Computed values

When the gas-phase dissociation Zr(NMe2)⁺ (rearranged) → Zr⁺ + NMe2 is calculated with ωB97M-V//ωB97X-D3(BJ) (remark: not checked against measurements; an atom's spin-orbit lowering may be too small), the dissociation energy (T = 0 K) is 4.24 eV.
When the gas-phase dissociation AlMe(NEt2)⁺ → Al(NEt2) + CH3⁺ is calculated with ωB97M-V//ωB97X-D3(BJ) (remark: not checked against measurements), the dissociation energy (T = 0 K) is 5.73 eV.
We ran ωB97M-V//ωB97X-D3(BJ) on the gas-phase dissociation SiHMe2Cl⁻ → SiMe2Cl + H⁻ (remark: not checked against measurements; the ion is at best metastable) and found that its dissociation energy (T = 0 K) is 2.46 eV.
We ran ωB97M-V//ωB97X-D3(BJ) on removal of a neutral NH2 fragment from InH(NH2)2⁺ in vacuum to leave InH(NH2)⁺ (remark: not checked against measurements; a structure keeps a stray imaginary mode) and found that its dissociation energy (T = 0 K) is 1.36 eV.
When F⁻ formation from gas-phase InF3⁻ by neutral loss of InF2 is calculated with ωB97M-V//ωB97X-D3(BJ) (remark: not checked against measurements), the dissociation energy (T = 0 K) is 3.49 eV.
We ran ωB97M-V//ωB97X-D3(BJ) on the gas-phase dissociation AlHPh⁻ → AlPh⁻ + H (remark: not checked against measurements) and found that its dissociation energy (T = 0 K) is 2.98 eV.
We ran ωB97M-V//ωB97X-D3(BJ) on loss of NH2⁺ from gaseous InH(NH2)⁺ to leave neutral InH (remark: not checked against measurements; a structure keeps a stray imaginary mode) and found that its dissociation energy (T = 0 K) is 6.17 eV.
We ran ωB97M-V//ωB97X-D3(BJ) on the gas-phase dissociation nacnac⁻ → CH3NC(CH3)CHC(CH3)NCH2 + H⁻ (parent molecule: the neutral radical of the N,N'-dimethyl-2,4-pentanediiminato ligand) (remark: not checked against measurements) and found that its dissociation energy (T = 0 K) is 3.00 eV.
When the gas-phase dissociation IrCp(OH2)⁻ (in loosely held pieces) → Ir(OH2)⁻ (as loosely held pieces) + Cp is calculated with ωB97M-V//ωB97X-D3(BJ) (remark: not checked against measurements), the dissociation energy (T = 0 K) is 2.53 eV.
We ran ωB97M-V//ωB97X-D3(BJ) on O⁻ formation from gas-phase NbOF2⁻ by neutral loss of NbF2 (remark: not checked against measurements) and found that its dissociation energy (T = 0 K) is 7.26 eV.
We ran ωB97M-V//ωB97X-D3(BJ) on loss of H2O⁺ from gaseous ZnCl2(OH2)⁺ to leave neutral ZnCl2 (remark: not checked against measurements) and found that its dissociation energy (T = 0 K) is 2.62 eV.
We ran ωB97M-V//ωB97X-D3(BJ) on the gas-phase dissociation Al(SiH3)Cl2⁺ → AlCl2 + SiH3⁺ (remark: not checked against measurements) and found that its dissociation energy (T = 0 K) is 1.51 eV.